r²SCAN+rVV10 run on Im-3m W(110) on R-3m PtCoO2(01-12) finished: W_sep = 3.94 J m-2, shortest interatomic distance across the interface = 2.00 Å, Φ(film) − Φ(substrate) = 0.0345 eV